Calculated properties

1. AlP (F-43m) with Ge on 1.56% of the P sites (3.8×10²⁰ cm⁻³), periodic array of neutral dopants, at the undoped r2SCAN lattice, site symmetry 3m, no spin-orbit coupling: TASK on r2SCAN geometries (remark: not checked against measurements; another form is close in energy, and other methods may prefer it; the valence band edge is ill-defined) shift on doping of the fourth-lowest level into which the valence band edge splits (majority spin) 0.232 eV, spectral weight of the fourth-lowest level into which the valence band edge splits (majority spin) 31 %
2. reaction MoH2Cp2* → MoH2(cyclo[CCHCHCHCH])(Cp)* + H* on Mo(321) precovered with 10.8 NH per nm², supercell area of 1.67 nm²: r2SCAN+rVV10//rev-vdW-DF2 (remark: the same calculation in rev-vdW-DF2 missed its lab check on clean surfaces' barriers) apparent activation energy relative to the gas-phase reactant 0.07 eV
3. gaseous SbH(iPr)2⁺, doublet, cation of: hydridodiisopropylantimony: ωB97X-D3(BJ) energy of zero-point vibrations 5.306 eV
4. atomic Rh adsorbed on Al/Rh-terminated RhAl(110) precovered with 11.9 Al per nm², 1.01 nm² cell: rev-vdW-DF2 shortest adsorbate-to-substrate Rh–Al bond distance 2.55 Å, minimum Rh(ads)-Rh(surf) bond distance 3.00 Å
5. H_i in the interfacial region of Si$_{2}$N$_{2}$O on Si(001), 5.6 Å deep in the Si from interface 1, bonds to 2 Si at charge +1 vs. 1 Si at charge -1: DFT (r2SCAN) (remark: one site in one model; a metastable level in HSE06; its depth differs with its charge; the same calculation in HSE06 missed its lab check) energy of the 0/-1 charge transition level above the valence-band maximum of silicon 0.51 eV
6. Bi atom dissolved interstitially in amorphous La$_{2}$O$_{3}$, charge state +1, averaged over cells: DFT (r2SCAN) (remark: a learned potential made the glass; a saddle is unconfirmed) Bader charge on the bismuth (Bi) atom at the migration transition state 0.62 e, net spin moment at the transition state of migration 0.0 Bohr magnetons, minimum Bi–neighbour separation at the saddle point of the migration path 2.13 Å, E$_{strain}$ of the glass (transition state of migration) 3.98 eV
7. the gas-phase dissociation GaH2(hmds) → GaH2 + hmds, hmds: bis(trimethylsilyl)amido: PBE0-D3(BJ)//ωB97X-D3(BJ) (remark: not checked against measurements) bond dissociation energy (BDE) at 0 K 3.97 eV
8. aqueous conversion of [Ba(C6H6O7)(H2O)8] (distorted bicapped square antiprismatic, singlet, ligand bound by 1 alcohol OH and 1 carboxyl O, protonated at carboxyl O and coordinated alcohol O) to [Ba(C6H6O7)(H2O)7] (capped square antiprismatic, singlet, ligand bound by 2 carboxyl O, protonated at alcohol O and carboxyl O), balanced by liquid water; ligand, in any protonation state: citrate: r2SCAN-D4/SMD//B3LYP-D4 with no outer waters (remark: not checked against measurements) standard Gibbs free energy change at 25 °C -22.6 kJ mol⁻¹
9. gas-phase silylation reaction SiH$_{2}$I$_{2}$ + SiHCl$_{3}$ → SiHI$_{2}$SiCl$_{3}$ + H$_{2}$: CCSD(T)//ωB97X-D3(BJ) (remark: not checked against measurements; its basis overbinds saddles with such heavy atoms, so the barrier is probably too low) activation enthalpy ΔH‡ at 298 K for the singlet pathway from isolated reactants 280.5 kJ mol⁻¹
10. (101) surface of α-cristobalite SiO$_{2}$ with 4.9 Q³ silanols/nm², band of the Si-O stretch of OH bonded to Si (mixed with the motion of the slab's own bonds; the lower in wavenumber of 2 such; one mode per cell) at the reacting site before the step O-HfCl3* + MeNH2 → O-HfCl2(NHMe)* + HCl (earlier: HfCl4 binds at O-H and loses Cl as HCl), 1.6 nm² surface cell: DFT-PBEsol mean bond length ⟨r⟩ of the stretching bonds 1.643 Å
11. elementary step HCOOH* → HCOO* + H* on the Ru(10$\bar{1}$5) surface precovered by 2.4 Me-amd nm⁻², 1.69 nm² cell, Me-amd: N,N'-dimethylacetamidinate: harmonic transition-state theory on RPBE//rev-vdW-DF2 (remark: the reactant is unbound in this method, so this means little) lg(k$_{fwd}$/s⁻¹) at 200 °C 11.7, lg(k$_{fwd}$/s⁻¹) at 300 °C 11.9, lg(k$_{fwd}$/s⁻¹) at 400 °C 12.2
12. orthorhombic NiSi (nickel monosilicide) (space group Pnma), phosphorus at an interstitial site, another low-energy site, P kicks out an Si and takes its site, P next to 5 Ni and 2 Si, one Si moved onto an Ni site, host Ni displaced off lattice sites, 0.29 Å from the nearest ideal Si site: DFT (r2SCAN) (remark: rough, from a coarse k-mesh) defect relaxation volume 18.2 Å³
13. amorphous In-Ga-Zn oxide (In:Ga:Zn = 3:2:1), O atom (bonded to 2 In and 1 Ga; 3.54 Å from the defect) at interstitial H (charge +1; as a hydroxyl; nearest metals Ga at 2.5 Å, In at 2.6 Å, In at 2.8 Å, In at 3.1 Å and In at 3.3 Å): LAK on r2SCAN geometries (remark: such values missed their lab check; a learned potential made the glass) C_Q(¹⁷O) 4.30 MHz
14. gas-phase ligand exchange TaH3Cp2 + AlH3 → TaH4Cp + AlH2Cp: PBE0-D3(BJ)//ωB97X-D3(BJ) (remark: not checked against measurements; part of the path wasn't followed, so the barrier may be higher) 298 K enthalpy of the transition structure for elementary step 1 of 2 on the singlet PES relative to infinitely separated reactants 20.5 kJ mol⁻¹
15. slab model of the tetragonal Hf$_{0.5}$Zr$_{0.5}$O$_{2}$ (110) surface (P42/nmc, free-standing, 6 cation layers), indexing cell 3.6 × 3.6 × 5.2 Å, alternate-plane Hf/Zr order, adsorbate per face: 1 O as peroxide per 26 Å²: r2SCAN+rVV10 (remark: not checked against measurements; it may have no barrier to the lower form; only metastable) E$_{rel}$ with respect to the lowest minimum located for this film 134 meV per cation
16. the reaction Al(N(CH3)2)F* → AlF* + N(CH3)2* on Al-terminated D023-ZrAl3(110): rev-vdW-DF2 (remark: this method puts whole depositions too far uphill) reaction energy at infinite separation of the adsorbed species 0.16 eV
17. an extra Ir atom in amorphous GeSe, charge +1, mean over cells' lowest sites: DFT (r2SCAN) (remark: this method missed its lab check; a learned potential made the glass) shortest interatomic distance from Ir 2.38 Å
18. amorphous GaZnO_x (Ga/Zn = 1/5), O atom (bonded to 3 Zn at 1.89 to 1.92 Å), sample 6, generated by quenching, no defect introduced: LAK on r2SCAN geometries (remark: such values missed their lab check; a learned potential made the glass) C_Q(¹⁷O) 4.91 MHz
19. Ni(dmap)2 adsorbed on Al/Ni-terminated NiAl(110) precovered with 1.2 dmap per nm², 1.64 nm² cell, dmap: 1-dimethylamino-2-propoxide: rev-vdW-DF2 (remark: this method missed its lab check on clean surfaces; the layer has a lower arrangement that the search missed; the search may have missed a lower arrangement of the layer) adsorption energy E$_{ads}$ (negative = bound) -1.60 eV, change in adsorbate binding energy from the clean surface (positive = weakened, negative = strengthened) 0.43 eV
20. orthorhombic Ni$_{2}$Si (dinickel silicide) (space group Pnma), yttrium diffusing by the vacancy mechanism, Ni-substitutional, in a pair with V_Ni, axes chosen so that c > a > b: RPBE on r2SCAN geometries (remark: not checked against measurements; an upper bound; activation energies built on it missed their lab check) energy barrier for migration parallel to [100] 1.45 eV, upper bound on the migration barrier for three-dimensional diffusion 1.69 eV, highest saddle-point energy for solute jumps, relative to the most stable solute–vacancy pair 0.99 eV
21. cuprite red copper oxide, chlorine-on-oxygen substitution, net magnetization 0 μB (q = +1), 1 μB (q = 0): HISS (remark: it has rearranged away from the named sites; one charge is never the lowest (negative U); such values missed their lab check) E$_{abs}$ for electron photoemission to the conduction band from q = 0 (vertical) 2.05 eV, vertical emission energy for radiative capture of a hole by the defect in charge state 0 0.80 eV
22. Ge(110), with one H on each top Ge atom, etch step (*Ge)(*GeH)2GeH + N2O(g) → (*GeH)2GeH-O-*Ge + N2(g) (N2O inserting O into the Ge-Ge back bond), 1.36 nm² cell: HSE06-D3(BJ)//r2SCAN+rVV10 with a ωB97M-V cluster correction (remark: r2SCAN+rVV10 missed its lab check on barriers) activation energy E$_{a}$ with respect to the adsorbed reactant state 2.68 eV, E(TS) − E(separated reactants) 2.55 eV, activation energy of the reverse reaction starting from the adsorbed products 5.61 eV, overall activation energy (maximum energy rise from any state to any later state, desorption included) 2.68 eV
23. CH$_{3}$ adsorbate on a CoSi(100) slab with Co/Si termination and 1.9 preadsorbed C5H5 per nm², supercell area of 1.56 nm²: optB88-vdW//rev-vdW-DF2 (remark: the same calculation in rev-vdW-DF2 missed its lab check on clean surfaces) adsorption energy E$_{ads}$ (negative = bound) -2.19 eV
24. aqueous cleavage of the Si-O bond of Si(OH)3-OGe(OH)3 (a cluster model of SiGe's oxide) by F⁻ with NH4⁺, associative reaction path, 1 M etchant as a preformed complex, 3 added explicit waters: LC-ωPBE-D3(BJ)/SMD//B3LYP-D4 (remark: this method missed its lab check) G(reactant complex) − G(separated reactants) at 25 °C 5.0 kJ mol⁻¹, G(TS1) − G(separated reactants) for Si–F formation at 25 °C 38.7 kJ mol⁻¹, free energy of the adduct intermediate relative to the isolated reactants at 25 °C 12.4 kJ mol⁻¹, Gibbs free energy of TS2 (Si–O bond cleavage) relative to the separated reactants at 25 °C 48.3 kJ mol⁻¹, G$_{rel}$ of the product complex (25 °C, reference: infinitely separated reactants) 19.8 kJ mol⁻¹